DFT results

| Crystal | Symmetry | System | experiment | Method | Remark | Result |
|---|---|---|---|---|---|---|
| W4S7Se | P3m1 | neutral W vacancy (site 4 of 4), 48-atom cell | - | PBE+D3(BJ) | - | average displacement of first-nearest-neighbor atoms away from the defect site 0.002 angstrom; largest displacement magnitude among host-lattice atoms 0.079 angstrom |
| Hf2Sn2S7Te | Cm | Zr substituting for Hf, 1 in 4 | - | r²SCAN | - | lattice constant a 12.88 angstrom; lattice parameter b 7.502 angstrom; c lattice constant 7.384 angstrom; mean distance between the dopant and its 5 nearest neighbours 2.575 angstrom; volume change per atom 0.340 % |
| CaIn2 | P6_3/mmc | La_Ca center, 1 in 12 | - | GGA-PBE | - | electronic DOS in a window of about ±0.4 eV centered on the Fermi energy 0.251 states/eV per atom |
| FeCo2 | I4/mmm | (001) surface, 10.6 Å film | - | GGA-PBEsol | - | work function 4.71 eV |
| CrF3 | R-3c | - | ordered moment 3 μB (for Cr, 4.2 K) | GGA-PBEsol | - | largest atomic spin magnetic moment 2.723 μ_B |
| Hf2Zr2N3 | R3m | C_N center (next to 3 Hf and 3 Zr), under -0.8% of biaxial strain in the (0001) plane (on the ordered crystal's own axes), 1 in 12 | - | GGA-PBE | - | energy of substitution 1.50 eV |
| Mg3ZnO4 | C2/m | Ga substituting for Zn, 1 in 4 | - | GGA-PBE | - | energy of substitution 1.48 eV |
| Sc2InN3 | Immm | C_N center (site 1 of 2), 1 in 15 | - | r²SCAN | - | lattice constant a 3.242 angstrom; lattice parameter b 4.587 angstrom; c lattice constant 9.604 angstrom; mean distance between the dopant and its 6 nearest neighbours 2.286 angstrom; volume change per atom 0.830 % |
| Sr2CaMgC4O12 | Pm | - | - | TPSS | doubtful | orientationally averaged effective hole mass (harmonic average) 2.863 m₀ |
| half-Heusler ZrPdSn | - | - | a = 6.321 Å (AgAsMg type, powder), density 8.32 g/cm³ (AgAsMg type, powder, X-ray density) | GGA-PBEsol | - | lattice constant a 6.307 angstrom; D_calc 8.376 g/cm^3; mean nearest-neighbour (NN) spacing 2.731 angstrom; shortest interatomic distance 2.731 angstrom |
| ordered SnS0.5Se0.5 | Pmn2_1 | neutral S_Se center, 32-atom cell | - | HSEsol | - | computed widest gap in the density of states around EF 1.194 eV; computed occupied-unoccupied gap 1.194 eV |
| HfNbC2 (11-20) surface | R-3m | 8.0 Å film | - | GGA-PBE | - | electronic DOS in a window of about ±0.2 eV centered on the Fermi energy 0.285 states/eV per atom |
| ordered Al0.5In0.5GaO3 | R3 | - | - | MACE-MPA-0 (machine-learned potential) | - | mean atomic volume 10.3 Å³/atom |
| Au4Al (10-11) surface | R-3m | 10.3 Å film | - | PET-OMat-S (machine-learned potential) | - | surface formation energy 0.77 J/m^2 |
| NaBiS2 (11-20) surface | R-3m | 6.1 Å film | - | r²SCAN | - | conduction band minimum below the vacuum level 3.96 eV |
| ZrO2 (100) surface | P4_2/nmc | 9.0 Å film | ZrO2 (tetragonal, P42/nmc): mean surface energy 0.9 J/m² (nanostructure, surface enthalpy, nanocrystalline samples, area from XRD crystallite size, oxide melt solution calorimetry) | rigid-ion Morse (force field) | doubtful | surface formation energy 2.47 J/m^2 |